First-principles data

Hf3Re2Tl [P4/mmm]; DFT-r2SCAN; ωp 3.30 eV; RMS Fermi velocity 4.33 ×10⁵ m/s; figure of merit ρ0λ 21.9 ×10⁻¹⁶ Ω m²; plasma frequency along the direction where it is lowest 2.20 eV; maximum plasma frequency 3.73 eV; resistivity–mean free path product along the best axis 17.1 ×10⁻¹⁶ Ω m²
YbRh2Ge2 [I4/mmm]; DFT-r2SCAN; ωp 3.77 eV; RMS Fermi velocity 4.47 ×10⁵ m/s; figure of merit ρ0λ 15.9 ×10⁻¹⁶ Ω m²; plasma frequency along the direction where it is lowest 3.38 eV; maximum plasma frequency 4.46 eV; resistivity–mean free path product along the best axis 11.6 ×10⁻¹⁶ Ω m²